First-principles data

Tetrakis(dimethylamido)hafnium adsorbed on a full inhibitor layer of tris(dimethylamino)(methyl)silane (bound by SiMe(NMe2)3 + H* → SiC5H15N2* + C2H7N; 1.4 per nm²), less one molecule per cell, on amorphous SiO2 surface bearing 4.1 OH groups per nm² (1.45 nm² cell) was studied in rev-vdW-DF2//r2SCAN+rVV10 (remark: not checked against measurements; one patch of a glass that a learned potential made; the slab has a lower form), where its adsorption energy for molecular (undissociated) adsorption, negative if favorable equals -1.13 eV.